{"compound": "In5GaTe5Se", "system": "two-dimensional structure", "method": "PBE+rVV10L", "remark": "doubtful: it includes the strain energy of another functional's geometry", "ΔE_mix vs. isostructural 2D In5GaSe6 and 2D In5GaTe6 [meV/atom]": 11.97}